Formula; Symmetry; System; Theory; Remark; Result
CsNb30C15O6; P-31m; face: (2 -1 5); r²SCAN; -; A_{2−15}/A_total (Wulff shape) 22 %
Cs4Rb2MgV2PoO8; P-3m1; -; r²SCAN; -; formation energy from the elements -2.3 eV per atom
infinite-layer BaCuO2; -; -; r²SCAN+U; -; mean atomic volume 15 Å^3/atom
beta-SrCN2; R-3m; -; r²SCAN+rVV10; -; "Debye average elastic wave velocity (vm) 1.52 km/s; longitudinal sound velocity along the fastest direction 7.02 km/s; speed of the slowest acoustic mode in its slowest direction 0.54 km/s; longitudinal acoustic impedance of the polycrystalline aggregate 15.6 MRayl; amorphous limit of the lattice thermal conductivity at 300 K from the Cahill model 0.66 W/m·K"
Sc2Ta3Hg2C4; R-3m; -; r²SCAN; -; "rigidity modulus 61 GPa; Young modulus 162 GPa"
CoCuAl2; Cmme; -; r²SCAN; -; B0 164 GPa
Li3Cu2Al5S10; I-42d; -; r²SCAN; -; mean atomic volume 19 Å^3/atom
LiCd2Zn2AlS6; P21; -; HSE06; -; calculated band gap 3.4 eV
CaTi3VSiN3; Cmcm; -; r²SCAN; -; "largest atom-resolved magnetic moment 1.36 μB; saturation magnetisation μ_0M_s 0.00 T; absolute spin polarisation at the Fermi level 0.00 %; energetic preference for ferromagnetism over the lowest-lying alternative ordering -109 meV per magnetic atom"
Be7C2N2; P-4m2; -; HSE06; -; calculated minimum vertical gap between the valence and conduction bands 2.65 eV
Bi2O2(SO3); P1; (100) surface; r²SCAN; -; surface energy per unit area 0.5 J/m2
Bi23AuAl8O48; Pm; -; r²SCANh; -; net spin moment 0.0 μB/atom
K2ZnSnO3; P213; -; r²SCAN; -; B0 32 GPa
Dy12Ti2Si10O41 (1 1 1) surface; C2/m; -; r²SCAN; perhaps lowered by a distortion; surface energy per unit area 1.5 J/m2
Cs2NaTaSe4 (0 2 1) surface; Fddd; -; r²SCAN+rVV10; -; surface energy per unit area 0.2 J/m2
PbGe2O5; P21/c; -; HSE06; -; net spin moment 0.0 μB/atom